First-principles data

When an O atom (bonded to 1 In, 1 Ga and 1 Zn; 2.41 Å from the defect) at an O vacancy (charge +2; the missing O was bonded to 1 In and 2 Ga; nearest metals Ga at 1.9 Å, Ga at 2.0 Å, In at 2.4 Å, Ga at 3.3 Å and Ga at 3.5 Å) in amorphous InGaZnO4 of low density (4.75 g/cm³) is calculated with DFT (r2SCAN) (remark: not checked against measurements; a learned potential made the glass; without the cell's charged background, about 0.2 eV higher per unit of positive charge; with the core hole its sign may differ), the initial-state O 1s binding-energy shift (relative to its element's mean in the defect-free film) is 0.63 eV and the initial-state O 1s binding-energy shift (relative to the same atom without the defect) is 0.94 eV.